| Compound | Space group | System | Functional | Remark | Conduction band minimum below the vacuum level [eV] |
|---|---|---|---|---|---|
| hexagonal RaO | P6₃/mmc, hexagonal | (11-20) face, 11.6 Å thick film | r2SCAN meta-GGA | - | 0.70 |
| monoclinic ScTaS₄ | P2/m, monoclinic | free-standing 2D crystal, 1-layer slab | vdW-DF | - | 5.97 |
| monoclinic Ga₃P₂As | C2/m, monoclinic | (100) face, 11.8 Å thick film | DFT-LDA | - | 4.25 |
| trigonal GaAl₂N₃ | P31m, trigonal | (10-10) face, 9.4 Å thick film | HSE06 hybrid DFT | - | 2.69 |
| KZnP | - | film, in (11-20) orientation,, approximately 10 Å thick, indexed in the ordered unit cell, with Cs on the outermost K sites | HSE06 hybrid DFT | - | 1.61 |
| Ba₂TiSe₄ | - | film, in (100) orientation,, approximately 7 Å thick, indexed in the ordered unit cell, with S on the outermost Se sites | HSE06 hybrid DFT | - | 3.96 |
| rhombohedral Mg₂Zn₃SSe₄ | R3m, rhombohedral | (11-20) face, 4.0 Å thick film | DFT (PBEsol) | - | 3.50 |
| orthorhombic Pb₃CdS₄ | Imm2, orthorhombic | (100) face, 4.1 Å thick film | SG4 | - | 2.70 |
| rhombohedral Al₅P₃AsSb | R3m, rhombohedral | (11-20) face, 4.0 Å thick film | r2SCAN+rVV10 | - | 3.68 |
| hexagonal HNiOCl | P6₃mc, hexagonal | (11-20) face, 5.0 Å thick film | HISS | - | 3.38 |
| monoclinic K₂OsBr₆ | C2/m, monoclinic | (110) face, 17.6 Å thick film | r2SCAN meta-GGA | - | 5.15 |
| orthorhombic Sc₂TiO₅ | Cmcm, orthorhombic | (001) face, 5.0 Å thick film | r2SCAN meta-GGA | - | 1.57 |
| rhombohedral CBiO₃ | R-3m, rhombohedral | free-standing 2D crystal, N = 2 layers | rVV10 | - | 3.49 |
| MgZn₃O₄ | - | film, in (100) orientation,, thickness ≈ 11 Å, Cd substituted for the outermost Zn | r2SCAN meta-GGA | - | 2.73 |
| InGa4P4As | Cm | (010) surface, 7.9 Å film | DFT (PBEsol) | - | 4.15 |
| Cs2HOCl | - | (010) film, about 9 Å thick (on the ordered crystal's own axes) | HISS | - | 0.91 |
| tetragonal Ga₃NP₂ | I-4m2, tetragonal | (100) face, 7.3 Å thick film | DFT (PBEsol) | - | 4.58 |
| orthorhombic Sc₂S₂Te | Immm, orthorhombic | (010) face, 5.1 Å thick film | HISS | - | 3.39 |
| monoclinic Tl₂ReCl₂Br₄ | C2/m, monoclinic | (110) face, 23.0 Å thick film | HISS | not the ground state | 4.14 |
| orthorhombic PbSn₂Te₃ | Immm, orthorhombic | (100) face, 9.0 Å thick film | r2SCAN meta-GGA | - | 3.82 |
| NaF3 | R-3m | (11-20) surface, 7.4 Å film | HLE17 | - | 7.81 |
| InAsS₃ | - | P_As defect in a sheet, 1 in every 4 substituted | HSEsol | - | 4.68 |
| orthorhombic Rb₂MgHF₃ | Immm, orthorhombic | (100) face, 10.1 Å thick film | HSE06 hybrid DFT | - | 0.68 |
| tetragonal Cs₂VOF₅ | I4mm, tetragonal | (100) face, 12.4 Å thick film | r2SCAN meta-GGA | - | 4.90 |
| monoclinic InAlTe₃ | Cc, monoclinic | (010) face, 6.4 Å thick film | TASK | - | 3.91 |
| rhombohedral Cu₂SnCl₆ | R-3, rhombohedral | free-standing 2D crystal, 1-layer slab | r2SCAN+D3(BJ) | - | 4.97 |
| tetragonal AlP | P4₂/mnm, tetragonal | (001) face, 15.6 Å thick film | rSCAN | - | 3.77 |
| HgTeSe2 | C2/m | sheet, 2 layers | rVV10 | - | 4.43 |
| orthorhombic SrCaMgP₂ | Cmc2₁, orthorhombic | (010) face, 8.2 Å thick film | TASK | - | 0.43 |
| hashemite (BaCrO₄) | - | (100) face, 4.5 Å thick film | HSE06 hybrid DFT | - | 3.14 |
| tetragonal TiSiC₂ | P-4m2, tetragonal | (100) face, 11.1 Å thick film | MS-PBEl | - | 3.69 |
| monoclinic ScSbSe₃ | P2₁/m, monoclinic | free-standing 2D crystal, 1-layer slab | rVV10 | - | 4.74 |